We ran r²SCAN+rVV10 on orthorhombic MgAgRb$_2$Cl$_5$ (Cmc2$_1$) and found that its splitting of the top two valence bands is 0.00 eV.
We ran r2SCAN meta-GGA on RbH3P2O6 (P-1) and found that its splitting of the top two valence bands is 0.31 eV.